Simulation summary

r2SCAN meta-GGA predicts that Nb4RhBa3O15 in P4/mbm has a bulk modulus of 164 GPa.